Computed values

At the PBE level, trigonal TiTaNbC3 [P3m1] shows a lattice parameter along the a axis of 3.140 angstrom and a unit-cell edge length c of 7.668 angstrom. According to PBE, Sn3Ge8Si3 [Cm] has a lattice parameter along the a axis of 13.78 angstrom, a b of 4.148 angstrom, a unit-cell edge length c of 12.54 angstrom, a ρ_calc of 4.758 g/cm³, a mean nearest-neighbour distance of 2.496 angstrom and a lattice parameter β (conventional cell) of 95.99 degrees.